Si: silicon with 1 Cu and 1 Li added, in charge state +1, structure 77b141 was studied in PBEsol, where its energy change from the start equals -2.47 eV.